| Crystal | Symmetry | Case | Method | Remark | Result |
|---|---|---|---|---|---|
| Pt$_2$Al | P$\bar{3}$m1 | on the lattice of Ni2Al | DFT-LDA | doubtful: a control may not isolate what it is meant to, or may not be quite as described | average DOS within approximately ±0.2 eV of the Fermi level 0.317 states/eV per atom |
| GaAl$_2$AsSb$_2$ | P3m1 | -1.5% biaxial strain in the (0001) plane | SevenNet-0 (machine-learned potential) | without LO-TO splitting | top zone-centre optical mode 320 cm⁻¹ |
| Ag$_2$CuSn | P3m1 | at 4 GPa | r²SCAN | - | volume 17.4 Å³/atom |
| Ga$_3$As$_2$Sb | I$\bar{4}$m2 | - | PET-OMAD-S+D3(BJ) (machine-learned potential) | - | elastic stiffness c44 46.60 GPa; Poisson's ratio (Hill) 0.271; empirical Vickers hardness estimate 5.205 GPa; polycrystalline longitudinal elastic wave velocity v$_l$ 4.428 km/s; polycrystalline shear wave velocity 2.480 km/s; Θ$_D$ (elastic) 285.9 K |
| WCr$_3$N$_4$ | P$\bar{6}$m2 | - | MACE-MPA-0 (machine-learned potential) | without LO-TO splitting | top zone-centre optical mode 537 cm⁻¹ |
| Sn$_3$PtS$_8$ | R$\bar{3}$m | - | PET-MAD-S 1.6 (machine-learned potential) | - | lowest ω$_{opt}$(Γ) (< 0 if imaginary) 71.76 cm⁻¹ |
| Cu$_6$GaPb | Pmm2 | -1% uniaxial strain along [100] | GGA-PBEsol | - | average DOS within approximately ±0.2 eV of the Fermi level 0.291 states/eV per atom; energy relative to the unstrained structure 0.394 meV atom⁻¹; stress along the uniaxial loading direction (positive for tension) -0.996 GPa |
| In2GaAlSb4 | Pmm2 | +2% biaxial strain in the (001) plane, other dimensions held | SevenNet-l3i5 (machine-learned potential) | - | energy relative to the unstrained structure 6.563 meV atom⁻¹; mean in-plane stress σ$_∥$ (positive = tensile) 1.528 GPa |
| Hf$_2$ZrS$_6$ | P$\bar{3}$m1 | - | DFT-LDA | - | calculated VBM–CBM gap 0.62 eV |
| MnBiS2Cl | C2/m | - | SCAN | doubtful: it includes the strain energy of another functional's geometry | formation energy per atom -0.86 eV atom⁻¹ |
| InGaZnO$_4$ (IGZO) | R3m | - | GGA-PBEsol | - | volume 11.7 Å³/atom |
| RhPt | R$\bar{3}$m | -4.5% biaxial strain in the (10-10) plane, other dimensions held | LDA (VWN) | - | average DOS within approximately ±0.2 eV of the Fermi level 1.405 states/eV per atom; mean carrier speed at the Fermi energy 4.978 10⁵ m/s |
| ordered AlSb$_{0.5}$P$_{0.5}$ | R3m | - | GGA-PBE | - | calculated min. direct gap 0.416 eV |
| ordered Ge$_{0.75}$Sn$_{0.25}$ | P$\bar{4}$m2 | - | DFT-LDA | - | calculated VBM–CBM gap 0.00 eV |
| CrAsSe4 | - | sheet | DFT-LDA | - | total magnetic moment per atom 0.30 Bohr magnetons per atom |
| Pb$_2$HfTaO$_6$ | P4/mmm | +1% biaxial strain in the (001) plane | GGA-PBEsol | - | calculated VBM–CBM gap 0.00 eV |